Simulation summary

monoclinic ZrO2 (P21/c), C on O's site next to Ge on Zr's site, charge -1, spin 1/2, on the O site with 4 Zr at a mean 2.21 Å, about C1 symmetry, nucleus: O with 3 Zr at 2.08 to 2.15 Å, 2.61 Å from the atom with the most spin by HSE (remark: this charge is never the stable one) → spin-up minus spin-down p occupation in the atom's PAW sphere 0.054 electrons
monoclinic gallium oxide, lithium–iron defect pair (Li(Ga)–Fe(Ga)), charge 0, spin 5/2, on the Ga site with 4 O at a mean 1.84 Å and the Ga site with 6 O at a mean 2.00 Å, about C1 symmetry, nucleus: O with 2 Ga at 1.85 to 1.97 Å and 1 Fe at 1.93 Å, 1.93 Å from the atom with the most spin by HSE → spin-up minus spin-down p occupation in the atom's PAW sphere 0.055 electrons
monoclinic hafnium oxide (P2₁/c), lead replacing hafnium (Pb(Hf)), charge -1, spin 1/2, about C1 symmetry, nucleus: O with 3 Hf at 2.08 to 2.21 Å and 1 Pb at 2.40 Å, 2.4 Å from the atom with the most spin by HSE (remark: this charge is never the stable one) → spin-up minus spin-down p occupation in the atom's PAW sphere 0.042 electrons
HfSiO4 (I41/amd), La on Hf's site next to P on Si's site, charge +1, spin 1/2, about C2v symmetry, nucleus: O with 1 Si at 1.62 Å, 1 Hf at 2.15 Å and 1 La at 2.43 Å, with the most spin, mean of 2 alike by HSE → spin-up minus spin-down p occupation in the atom's PAW sphere 0.149 electrons
α-alumina (R3̄c), hydrogen–hafnium defect pair (Hᵢ–Hf(Al)), charge +1, spin 1/2, about C1 symmetry, nucleus: O with 3 Al at 1.85 to 2.00 Å and 1 Hf at 1.99 Å, 2.33 Å from the atom with the most spin by HSE (remark: this charge is never the stable one) → spin-up minus spin-down p occupation in the atom's PAW sphere 0.016 electrons
gallium nitride, lithium–lithium defect pair (Liᵢ–Li(Ga)), charge 0, spin 1/2, about Cs symmetry, nucleus: Li with 3 N at 1.96 to 2.05 Å, 1 Li at 2.03 Å and 4 Ga at 2.43 to 2.62 Å, part of the defect, 1.96 Å from the atom with the most spin by HSE → spin-up minus spin-down p occupation in the atom's PAW sphere 0.004 electrons
rutile SnO2 (P42/mnm), Ga on Sn's site next to In on Sn's site, charge -1, spin 1/2, about Cs symmetry, nucleus: O with 1 Ga at 2.13 Å, 1 Sn at 2.16 Å and 1 In at 2.28 Å, with the most spin by HSE → spin-up minus spin-down p occupation in the atom's PAW sphere 0.724 electrons
ordered Hf₀.₅Zr₀.₅O₂ (Pc), silver replacing hafnium (Ag(Hf)), polar orthorhombic phase, Hf and Zr in alternate (001) planes, charge 0, spin 1/2, about C1 symmetry, nucleus: O with 2 Zr at 2.09 to 2.10 Å, 1 O at 2.20 Å, 1 Ag at 2.53 Å and 1 Hf at 2.69 Å, with the most spin by HSE → spin-up minus spin-down p occupation in the atom's PAW sphere 0.492 electrons
aluminum nitride, zirconium–boron defect pair (Zr(Al)–B(Al)), charge -1, spin 1, about Cs symmetry, nucleus: N with 4 Al at 1.87 to 1.91 Å, 3.74 Å from the atom with the most spin, mean of 2 alike by HSE (remark: sensitive to the k-mesh) → spin-up minus spin-down p occupation in the atom's PAW sphere 0.017 electrons